DFT results

r2SCAN-D4//ωB97X-D3(BJ) predicts that the gas-phase dissociative ionization e⁻ + EtCOMe → CH3C(O)CH2 + CH3⁺ + 2 e⁻ (parent molecule: 2-butanone) has a thermodynamic threshold energy at 0 K of 13.35 eV. RPBE//rev-vdW-DF2 predicts that an adsorbed layer of atomic chlorine on MoSi$_{2}$(110) (tetragonal phase, Mo/Si-terminated) (lateral cell area: 1.25 nm²) (remark: not checked against measurements; at best metastable in rev-vdW-DF2) has a mean energy of formation per adsorbate from Cl$_{2}$(g) at 12.8 per nm² of -0.70 eV. harmonic transition-state theory on rev-vdW-DF2 predicts that the bond-breaking step that turns adsorbed AlClI into adsorbed AlCl plus iodine adatom on Al/Rh-terminated RhAl(110) (remark: this method missed its lab check on barriers; a pose with a barely broken bond is lower; DFT didn't follow the whole path) has a log10 of the forward rate constant in s⁻¹ at 200 °C of 12.0, a log10 of the forward rate constant in s⁻¹ at 300 °C of 12.0 and a log10 of the forward rate constant in s⁻¹ at 400 °C of 12.1. HSE06 on r2SCAN geometries gives an O atom (bonded to 2 In and 2 Zn; 3.41 Å from the defect) at an O vacancy (charge +2; the missing O was bonded to 3 In; nearest metals In at 2.2 Å, In at 2.3 Å, In at 2.6 Å, Ga at 3.3 Å and Zn at 3.7 Å) in amorphous InGaZnO$_{4}$ with a low mass density of 4.75 g cm⁻³ (remark: such values missed their lab check; a learned potential made the glass; includes a lasting rearrangement of the glass) a ¹⁷O quadrupole coupling C_Q (eQV_zz/h) of -3.48 MHz. r2SCAN + T-matrix and Boltzmann transport predicts that a tin atom occupying an indium lattice site in zinc-blende InP [F$\bar{4}$3m, no. 216] ([defect] = 1×10²⁰ cm⁻³, q = +1, ignoring scattering from mobile carriers) (remark: this method missed its lab check on dopants that give free carriers; the defect's scattering is probably a little low) has a loss of lattice thermal conductivity (LTC) at 300 K of 18 % and a Δ(1/κ) at 300 K of 3.4 m K/kW. rev-vdW-DF2//r2SCAN+rVV10 gives the reaction O-[C3H9Si]* + Hf(MeCp)2Me(OMe) → O-Hf(MeCp)2(OMe)* + [C3H9Si]Me (Hf(MeCp)2Me(OMe) = methoxo(methyl)bis(methylcyclopentadienyl)hafnium) at a full inhibitor layer of (dimethylamino)trimethylsilane (bound by SiMe3(NMe2) + H* → SiC3H9* + C2H7N; 2.8 per nm²), less one molecule per cell, on amorphous SiO2 with 4.1 OH per nm² (1.45 nm² cell) (remark: not checked against measurements; an unconfirmed saddle; one patch of a glass that a learned potential made; the slab has a lower form) a transition-state energy relative to the separated reactants of 1.37 eV and an activation barrier relative to the adsorbed state of 2.23 eV. scalar-relativistic PBE0 gives a neutral Cr atom interacting with a neutral Ir atom in vacuum (most stable electronic state found, E = 0 for the dissociated atoms) (remark: not checked against measurements) a V(r = 0.3 Å) of 10206.7 eV, a V(r = 0.35 Å) of 6792.1 eV, a V(r = 0.4 Å) of 4617.3 eV, a V(r = 0.45 Å) of 3227.9 eV, a V(r = 0.5 Å) of 2321.7 eV and a V(r = 0.6 Å) of 1266.4 eV. rev-vdW-DF2 predicts that CH$_{3}$NC(CH$_{3}$)NC adsorbed on CoSi(100) exposing both Co and Si atoms has a net Bader charge of the adsorbate of -0.29 e, a work function shift on adsorption at 1 adsorbate per 1.17 nm² of -0.96 eV and a highest harmonic vibrational frequency of the adsorbate of 3065 1/cm. r2SCAN+rVV10 predicts that perovskite SrHfO3 with 1 Ga for Hf and 1 interstitial H in 8 formula units (lowest arrangement found, stress-free, space group P1) (remark: not checked against measurements) has a maximum atomic displacement of O relative to its ideal position of 0.45 angstrom, a mean H–X distance (X = bonded atom) of 0.984 angstrom, a min. H bond length of 0.984 angstrom and a CN_eff(H) of 1. r2SCAN + Boltzmann transport with a constant mean free path gives the yttrium germanide Y$_{5}$Ge$_{3}$ [P6$_{3}$/mcm, no. 193] (crystal structure from r2SCAN) (remark: this method missed its lab check) an apparent carrier density 1/(e·abs(⟨R$_{H}$⟩)) at 295 K of 0.377 ×10²² cm⁻³ and a Hall mobility at 295 K normalized to a 1 nm mean free path of 3.85 cm² V⁻¹ s⁻¹. HSE06 predicts that a silicon-site vacancy adjacent to a germanium-site vacancy in zinc-blende SiGe (an ordered alloy, charge -1, spin 1/2, about C1 symmetry, nucleus: Ge with 3 Si at 2.41 to 2.49 Å, 3.61 Å from the atom with the most spin) (remark: the ground state is unsure; sensitive to the k-mesh) has a net spin within the atom's Voronoi cell of 0.150 electrons, a s-projected spin magnetization within the atom's PAW sphere of 0.034 electrons, a p-projected spin magnetization within the atom's PAW sphere of 0.060 electrons and a d-orbital spin population in the atom's PAW sphere of 0.001 electrons. ωB97M-V/SMD//B3LYP-D4 with 12 explicit outer waters gives aqueous [GeF5(OH)]²⁻ (octahedral, singlet) a Σq_IAO(outer H2O) of -0.35 e. optB88-vdW//rev-vdW-DF2 predicts that the CH$_{2}$CHO/Ru(0001) adsorption system (remark: the same calculation in rev-vdW-DF2 missed its lab check) has an E$_{form}$ (ref. CH$_{4}$(g), H$_{2}$O(g), H$_{2}$(g)) of 1.47 eV. transition-state theory on PBE0-D3(BJ) on r2SCAN+rVV10 geometries predicts that one triplet O2 molecule in organosilicate glass (SiCOH) with 25% of the bridging O atoms replaced by CH$_{2}$ (Si$_{32}$C$_{16}$O$_{48}$H$_{32}$ supercell) (remark: not checked against measurements; the glass is a bond-switching model; the search can miss sites where the gas takes an electron or reacts; uncertain by an order of magnitude or more; a real film may be far more permeable) has a log10 of the permeability coefficient in mol/(m·s·Pa) at infinite dilution and 25 °C, median over 5 simulation cells of -24.0, a log10 of the permeability coefficient in mol/(m·s·Pa) at infinite dilution and 200 °C, median over 5 simulation cells of -20.5 and a log10 of the permeability coefficient in mol/(m·s·Pa) at infinite dilution and 400 °C, median over 5 simulation cells of -18.7. GGA-PBEsol gives a free-standing 0.8 nm thick (110) film of CoAl [Pm-3m] (4 atomic layers, with 8.9 O atoms/nm² adsorbed in an ordered layer on the top face) a vertical distance of oxygen above the slab's uppermost atom of 0.86 angstrom, a closest contact distance from adsorbed oxygen to any aluminum atom of 1.80 angstrom and a closest contact distance from adsorbed oxygen to any cobalt atom of 1.88 angstrom. r2SCAN+rVV10 with spin–orbit coupling predicts that Pd on Pt's site beside a vacancy of Se in free-standing monolayer 1T-PtSe2 (remark: such values missed their lab check) has a (0/1+) level relative to the valence band maximum of -0.13 eV, a (0/1+) level's depth below the conduction band minimum of 1.52 eV, a Fermi-level position of the +1/0 charge-state transition, with the vacuum level as zero of -5.88 eV, a (1−/0) level relative to the valence band maximum of 1.17 eV, a (1−/0) level's depth below the conduction band minimum of 0.22 eV and a Fermi-level position of the 0/-1 charge-state transition, with the vacuum level as zero of -4.58 eV. ωB97M-V//ωB97X-D3(BJ) predicts that the MoHF + H channel of gas-phase MoH$_{2}$F dissociation (remark: not checked against measurements) has a bond dissociation energy at 0 K of 2.59 eV. transition-state theory on rev-vdW-DF2//r2SCAN+rVV10 gives the reaction GaCl3(g) + H* → GaCl2* + HCl(g) (exchange with a surface group; the two bonds swap partners) at a surface Si atom on Si(001)-2x1:H (lateral cell area of 2.36 nm²) (remark: not checked against measurements) a log10(k/s⁻¹) from the adsorbed state at 800 °C of 8.1 and a log10(k/s⁻¹) from the adsorbed state at 1000 °C of 8.9. HISS gives hydrogen in an interstitial position adjacent to a single vacancy in diamond-cubic Ge (total magnetic moment 1 μB for q = 0 and 0 μB for q = -1) (remark: the spin is unsure; a lower electronic state was found; such values missed their lab check) a photon energy of vertical emission on electron capture at charge 0, if radiative of 0.43 eV, a vertical optical transition energy for electron ionization at q = -1 of 0.86 eV, a vertical photoluminescence energy for hole capture at charge -1 of 0.20 eV and a vertical photoionization energy for hole emission from charge state 0 of 0.63 eV. ωB97M-V/SMD//B3LYP-D4 gives the third intermediate in the aqueous cleavage of the Si-N bond of Si(OSiH3)(NH2)2-NHSiH3 (a cluster model of silicon oxynitride) by H3PO4 (3 further explicit waters, etchant at 1 mol/L, associative path; at this point: adduct) a Wiberg bond index (WBI) for the Si-N bond to the departing group of 0.68, an intrinsic atomic orbital (IAO) charge on the Si center of 1.75 e and an IAO charge q(N) of the leaving atom of -1.20 e. r²SCAN predicts that Ru_i in a-Si:H ([H] = 10 at.%) (charge state -1, E$_{F}$ at midgap, averaged over the lowest-energy site of each cell) (remark: not checked against measurements; a learned potential made the glass; an electronic state is unsure; the glass settled further in some cells) has an incorporation energy with respect to bulk Ru of -0.76 eV and a solution energy referenced to the isolated Ru atom of -7.03 eV. ωB97M(2)//PBE0-D3(BJ) gives the gas-phase reaction SiMe3Br → SiMe2Br + Me a bond-breaking enthalpy at 298 K of 392.8 kJ/mol. RPBE on r2SCAN geometries predicts that a substitutional cobalt atom in Ir [Fm$\bar{3}$m, no. 225] has a Co magnetic moment of 1.28 Bohr magnetons. detailed balance with unit sticking on rev-vdW-DF2 predicts that the cyclo-C(CH$_{2}$CH$_{3}$)CH$_{2}$CH$_{2}$CH$_{2}$CH$_{2}$CH adsorption structure on Mo(321) (remark: this method missed its lab check on binding energies) has a log10 of the desorption rate constant in s⁻¹ at 200 °C of -2.1, a log10 of the desorption rate constant in s⁻¹ at 300 °C of 1.5 and a log10 of the desorption rate constant in s⁻¹ at 400 °C of 4.0. ωB97M-V/C-PCM//B3LYP-D4 predicts that Ge–Ge bond scission by OH⁻ in water for the germanium model cluster Ge(OH)$_{3}$–GeH$_{3}$ (3 extra explicit H2O, [etchant] = 1 M, associative pathway) (remark: this method missed its lab check; ωB97M-V's barriers for Ge and SiGe are far above those from measured etch rates) has an overall free-energy barrier ΔG‡ (25 °C, largest climb from the reactants or any earlier minimum) of 59.7 kJ/mol and a per-bond log10 TST rate (rate in s⁻¹) for 1 M etchant at T = 25 °C of 2.3. a collision-limit estimate on ωB97M(2)//PBE0-D3(BJ) gives the gas-phase reaction ZnCl(NMe2) → ZnCl + NMe2 (remark: not checked against measurements) a log10(k∞,max/s⁻¹) at 200 °C of -13.0, a log10(k∞,max/s⁻¹) at 300 °C of -7.5 and a log10(k∞,max/s⁻¹) at 400 °C of -3.6. HSE06 ΔSCF on r2SCAN geometries gives F on O's site in tetragonal SrTiO3 [I4/mcm] (charge +1, on the O site with 2 Ti at 1.96 Å and 4 Sr at 2.67 to 2.85 Å, atom: Ti with 5 O at 1.81 to 1.98 Å and 1 F at 2.11 Å, 2.1 Å from the defect) (remark: such values missed their lab check, which had only other elements) a Ti 2p BE shift vs. pristine crystal of -0.06 eV. r2SCAN + T-matrix and Boltzmann transport predicts that a substitutional molybdenum atom in diamond (C) (net charge +1, 1 unpaired e⁻, 1E20 defects/cc, temperature 300 K, relaxation-time approx., free-carrier scattering omitted) (remark: this method missed its lab check on dopants that give free carriers; leaves out scattering by the defect's spin or reorientation; rough, as its electronic state depends on the k-points) has a cut-off frequency below which phonon modes account for 50% of the lattice heat conduction of 13 THz and a phonon mean free path at 50% cumulative thermal conductivity of 94 nm. HSE06-D3(BJ)//r2SCAN+rVV10 gives the reaction [C6H5N]H* + AlMe3 → [C6H5N]AlMe2* + CH4 (AlMe3 = trimethylaluminium) at a full inhibitor layer of aniline (bound by aniline + OH* → C6H6N* + H2O; 4.5 per nm²), less one molecule per cell, on amorphous Al2O3 with 7.2 OH per nm² (1.11 nm² cell) (remark: not checked against measurements; one patch of a glass that a learned potential made; the slab has a lower form) a transition-state energy relative to the separated reactants of 0.02 eV, an activation barrier relative to the adsorbed state of 1.01 eV, an adsorbed-product state energy with respect to the isolated reactants of -1.16 eV and an energy of the separated products relative to the separated reactants of -1.22 eV. optB88-vdW//PBE0-D3(BJ) predicts that the gas-phase reaction Al(EtCp)I2 → Al(EtCp)I + I (remark: not checked against measurements) has an enthalpy of reaction at 298 K of 289.2 kJ/mol. r2SCAN+rVV10 predicts that a polar tetragonal (P4mm) BaTiO$_{3}$(001) slab between the (001) faces of two short-circuited platinum electrodes (17 cation planes thick, ending in TiO2, fcc Pt strained to fit the film, abrupt single-domain model) (remark: not checked against measurements; carriers spilled into the film in r2SCAN+rVV10, so barriers and fields reflect a pinned band edge, not the interface) has an out-of-plane internal field E$_{int}$ in the film (positive if parallel to the polarization) of -1.9 MV/cm. ωB97M-V//ωB97X-D3(BJ) gives Cl⁺ elimination from SiCl$_{2}$(NH$_{2}$)⁺ in vacuum to yield SiCl(NH$_{2}$) (remark: not checked against measurements) a D(0 K) of 8.69 eV.